MoOI* → MoO* + I* on Mo(111); optB88-vdW//rev-vdW-DF2 (remark: this method puts whole depositions too far uphill); reaction energy at infinite separation of the adsorbed species: -0.09 eV